## SrAl2(P2O7)2 (space group P-1), at 300 K
r2SCAN meta-GGA results
frequency below which phonons contribute 50% of κL in 100 nm grains: 136 cm^-1
frequency below which phonons contribute 90% of κL in 100 nm grains: 423 cm^-1

## In7RhGeO8 (space group F-43m), at 300 K
r2SCAN meta-GGA results
frequency below which phonons contribute 50% of κL in 100 nm grains: 54 cm^-1
frequency below which phonons contribute 90% of κL in 100 nm grains: 130 cm^-1

## stannite Cu₂CdGeS₄, at 300 K
r2SCAN meta-GGA results
frequency below which phonons contribute 50% of κL in 100 nm grains: 45 cm^-1
frequency below which phonons contribute 90% of κL in 100 nm grains: 85 cm^-1

## ordered W₀.₅Mo₀.₅Se₁.₅S₀.₅ (space group P3m1, No. 156), at 600 K
r2SCAN+rVV10 results
frequency below which phonons contribute 50% of κL in 100 nm grains: 90 cm^-1
frequency below which phonons contribute 90% of κL in 100 nm grains: 138 cm^-1

## Ba2Ca2BiAsO (space group I4mm), at 600 K
r2SCAN+rVV10 results
frequency below which phonons contribute 50% of κL in 100 nm grains: 47 cm^-1
frequency below which phonons contribute 90% of κL in 100 nm grains: 206 cm^-1

## rutile CoF₂, at 600 K
r2SCAN+U results
frequency below which phonons contribute 50% of κL in 100 nm grains: 103 cm^-1
frequency below which phonons contribute 90% of κL in 100 nm grains: 246 cm^-1

## Pr₂O₂(CN₂) (space group P3̄m1, No. 164), at 300 K
r2SCAN meta-GGA results
frequency below which phonons contribute 50% of κL in 100 nm grains: 91 cm^-1
frequency below which phonons contribute 90% of κL in 100 nm grains: 174 cm^-1

## LiSrN (space group P4₂/mmc, No. 131), at 600 K
r2SCAN meta-GGA results
frequency below which phonons contribute 50% of κL in 100 nm grains: 94 cm^-1
frequency below which phonons contribute 90% of κL in 100 nm grains: 325 cm^-1

## sulvanite-type Cu₃TaSe₄, at 600 K
r2SCAN meta-GGA results
frequency below which phonons contribute 50% of κL in 100 nm grains: 36 cm^-1
frequency below which phonons contribute 90% of κL in 100 nm grains: 67 cm^-1

## CaMgO₂ (space group Pmmn, No. 59), at 300 K
r2SCAN meta-GGA results
frequency below which phonons contribute 50% of κL in 100 nm grains: 207 cm^-1
frequency below which phonons contribute 90% of κL in 100 nm grains: 407 cm^-1

## La₂Ta₂O₇F₂ (space group C2/m, No. 12), at 600 K
r2SCAN meta-GGA results
frequency below which phonons contribute 50% of κL in 100 nm grains: 78 cm^-1
frequency below which phonons contribute 90% of κL in 100 nm grains: 380 cm^-1

## Y3O3Se (space group R-3), at 300 K
r2SCAN meta-GGA results
frequency below which phonons contribute 50% of κL in 100 nm grains: 84 cm^-1
frequency below which phonons contribute 90% of κL in 100 nm grains: 161 cm^-1